DFT results

## a-InGaZnO4 model prepared by cooling at 270 K/ps, O atom (bonded to 2 In and 2 Zn at 2.04 to 2.37 Å), pristine structure from quench run 4
r2SCAN with semicore states results
remark: such values missed their lab check; a learned potential made the glass
¹⁷O quadrupole coupling constant (C_Q): 2.16 MHz